Simulation summary

Formula, Symmetry, Case, Method, Remark, Result, experiment
SnGe₂N₄, #74, -, PET-MAD-S 1.6 (machine-learned potential), -, bulk modulus 212 GPa, -
β-BiI, -, "initially C2/m, polymorph 1", LDA, doubtful: it includes the strain energy of another functional's geometry, formation energy -0.5 eV per atom, "formation enthalpy = -13.33 kcal/mol, or -0.289 eV/atom (298 K)"
Zr₂Hf₃S₅Te₅, #156, -, r²SCAN+D3(BJ), -, volume 26 Å³ per atom, -
ZnMg₃O₄, #65, -2.4% [010] uniaxial strain, PBE, -, lattice constant a 6.085 Å; lattice constant b 8.334 Å; lattice constant c 3.045 Å; density 4.350 g/cm³; mean distance to the nearest neighbour 2.081 Å; shortest distance from Zn to its first shell of neighbours 2.096 Å, -
Cd₅SSe₄, #160, (001) plane strained biaxially by +1%, HSE06, -, calculated band gap 1.6 eV, -
Sc2AlBi3, P-6m2, -, PBE, -, density 7.403 g/cm³; mean distance to the nearest neighbour 3.009 Å; lattice constant a 4.354 Å; lattice constant c 10.16 Å; mean distance from the Bi site to its 6 nearest neighbours 3.032 Å, -
NbLi₂SbO₆, #146, -, PBE, -, calculated band gap 2.9 eV, -
OsNbLi₂O₆, #146, -, SevenNet-0 (machine-learned potential), -, volume 11 Å³ per atom, -
W₄TaZrN₆, #156, +1.5% biaxial (0001) strain at constant perpendicular cell length, PBEsol, -, calculated band gap 0.0 eV, -
VCa₂N₃, #15, (001) plane strained biaxially by +1.5%, PBEsol, -, "energy relative to the unstrained cell 3.539 meV/atom; mean in-plane stress, positive in tension 2.701 GPa", -
Cd₂SSe, #160, -, LDA, -, formation energy -0.6 eV per atom, -
NiCoMoTi, #216, -, PET-OMat-S (machine-learned potential), -, bulk modulus 189 GPa, -